Computed values

formula, symmetry, case, method, remark, result
amorphous SiO2 film surface with an areal OH density of 4.1/nm², -, "reaction O-H* + Ru(EtCp)2 → O-Ru(EtCp)* + EtCpH (Ru(EtCp)2 = bis(ethylcyclopentadienyl)ruthenium) at a full inhibitor layer of methanesulfonic acid (bound by MeSO3H + OH* → CH3SO3* + H2O; 3.4 per nm²), less one molecule per cell,, 1.45 nm² supercell, gas pressure 10 Pa", transition-state theory on optB88-vdW//r2SCAN+rVV10, not checked against measurements; one patch of a glass that a learned potential made; the slab has a lower form; with estimated vibrations, log10 k_des (k_des in s⁻¹) for the gaseous product at 250 °C 11.2
one Pt atom on free-standing pristine monolayer GaS, -, at the transition state for passing through, r2SCAN+rVV10, -, energy penalty for distorting the sheet 3.16 eV
the reaction IrH(CO)2* → Ir(CO)2* + H* on Ir(111), -, -, RPBE//rev-vdW-DF2, this method puts whole depositions too far uphill, ΔE_rxn (species adsorbed separately) 0.03 eV
underdense amorphous InGaZnO4 of density 4.75 g/cm³, -, "O atom (bonded to 2 Ga and 1 Zn at 1.89 to 1.98 Å), defect-free, melt-quenched sample 2", LAK on r2SCAN geometries, such values missed their lab check; a learned potential made the glass, C_Q(¹⁷O) -4.29 MHz
cubic nickel monoaluminide, "Pm-3m, no. 221", "freestanding 0.61 nm (110) film, slab of 3 atomic layers, ordered O adlayer (8.6 atoms/nm²) on the top surface, 300 K, transport along [001]", r2SCAN meta-GGA, not checked against measurements, ballistic electrical conductance per unit transverse length 6.71 G₀/nm; conductance per unit cross-section in the ballistic limit 0.857 ×10¹⁵ S/m²; conductance per unit cross section relative to bulk in the ballistic limit 0.868; fraction of bulk conductivity at the same constant scattering time 0.554; ballistic conductance normalised by that of the bare film for the same transport direction 0.722
the reaction CHNH2* → CHNH* + H* on Al/Rh-terminated RhAl(110), -, -, rev-vdW-DF2, this method missed its lab check, barrier height from the adsorbed reactant to the transition state 0.83 eV
bare Mo(110), -, "MoOCl4 adsorbed on a full inhibitor layer of ethanol (bound by EtOH → C2H5O* + ½ H2; 5.9 per nm²), 1.54 nm² cell, gas at 10 Pa", transition-state theory on optB88-vdW//r2SCAN+rVV10, "not checked against measurements; the adsorbed precursor is ionized, so this holds only at about one per cell; with estimated vibrations", "lg θeq for molecular adsorption at 400 °C, with no reactions considered 0.0"
gas-phase reaction e + Nb(O)H2 → NbH2⁺ + O + 2e with rearrangement of the fragment ion, -, -, B2GP-PLYP-D3(BJ)//ωB97X-D3(BJ), not checked against measurements, thermochemical threshold at 0 K 15.02 eV
two-atom system of uncharged Ti and Xe in free space, -, "lowest-lying state found, unrestricted orbitals", scalar-relativistic MP2, unlike r2SCAN's, net number of unpaired electrons at 1.5 Å 2; net number of unpaired electrons at 1.8 Å 2; net number of unpaired electrons at 2.2 Å 2; net number of unpaired electrons at 2.6 Å 2; net number of unpaired electrons at 2.8 Å 2; net number of unpaired electrons at 3 Å 2
cubic copper, "Fm-3m, no. 225", interstitial S, PBEsol + defect scattering theory, -, residual resistivity per atomic percent in the dilute limit 9.80 μΩ cm per at.%
zinc-blende boron nitride, -, "interstitial H next to N-site C, energetically preferred configuration in each charge state", HSE06 hybrid DFT, the pair may not be bound; not checked against measurements, "thermodynamic transition level ε(0/-2) relative to the valence band maximum at a hydrostatic volumetric strain of -1.5% 5.519 eV; thermodynamic transition level ε(0/-2) relative to the valence band maximum at a hydrostatic volumetric strain of +1.5% 5.389 eV; (0/-2) transition level above the valence band maximum under -2% biaxial (001) in-plane strain, for the lowest-energy orientation 5.481 eV; (0/-2) transition level above the valence band maximum under +2% biaxial (001) in-plane strain, for the lowest-energy orientation 5.159 eV; CTL (0/-2) from the valence band edge at -1% strain, [110] uniaxial loading, most favourable orientation 5.429 eV; CTL (0/-2) from the valence band edge at +1% strain, [110] uniaxial loading, most favourable orientation 5.377 eV"
the reaction RuCp(CO)2* → RuCp(CO)* + CO* on Ru(10-15), -, -, r2SCAN+rVV10//rev-vdW-DF2, this method puts whole depositions too far uphill, ΔE_rxn (species adsorbed separately) -0.82 eV
hydroxylated m-HfO2(-111) with terminal and bridging OH coverages of 2.3 and 2.3 nm⁻², -, "F atom (in FN; bonded to N) of reacted NF3 (split into FN (on O) and 2 × F (on Hf)), surface coverage 0.76 nm⁻²", PBEsol ΔSCF on r2SCAN+rVV10 geometries, "its lab check passed, but had no case like this; other products may be lower; less sure, as electrons probably drifted into a level that the hole pulls down", "F 1s binding energy (referenced to the vacuum level of the adsorbate-free surface, calibrated to one measured line) 690.65 eV"
CHBr2 + H⁻ channel of DEA to gaseous CH2Br2, -, -, ωB97M-V//ωB97X-D3(BJ), not checked against measurements, thermochemical threshold at 0 K 3.36 eV
the gas-phase reaction Mn(iPr-fmd)2 → Mn(iPr-fmd) + iPr-fmd, -, "iPr-fmd: N,N'-diisopropylformamidinato", PBE0-D3(BJ), not checked against measurements, BDE_298 382.4 kJ mol⁻¹; ΔS_rxn at 298 K and 1 bar 206 J/(mol K)
otherwise clean Si(111)2×2 with adatoms, -, "reaction H* + H* → H2(g) (recombinative desorption) at an adatom and the nearest rest atom (Ge-H and Ge-H), in-plane supercell area 1.54 nm²", r2SCAN+rVV10, its electronic state is in doubt, "transition-state interatomic distance of the H–H bond made in the reaction 0.89 Å; R(Ge-H) in the transition-state geometry, shorter of the two bonds broken 1.88 Å; TS bond length of the longer of the two Ge–H bonds that are cleaved 1.98 Å; minimum possible magnitude of the imaginary frequency at the saddle point 136 cm-1"